Calculated properties

Compound; Symmetry; Functional; Remark; Magnetization M [μ_B/atom]
Ba4PtP2; I-42d; r2SCAN+rVV10; -; 0.00
In4Ge4O13F; Imm2; r2SCAN+rVV10; -; 0.00
CuPt-ordered InGaAs2; R3m; r2SCAN+rVV10; -; 0.00
NaSc3O3N; Pm-3m; r²SCAN; -; 0.00
BaNdMgTaO6; P21; r²SCAN; 4f moments left out; 0.00
aluminium oxyhydroxide; Cmc21; r²SCAN; -; 0.00
Be2SiP2Se; I-4m2; r²SCAN; -; 0.00
Zn10Ni3O16; C2/m; r²SCAN; -; 0.00
barium dititanate; C2; r²SCAN; -; 0.00
Ge31Si; P3m1; r²SCAN; -; 0.00
Ca3Ta2O8; I41/a; r²SCAN; -; 0.00
Zr5Al3N; P63/mcm; r²SCAN; -; 0.00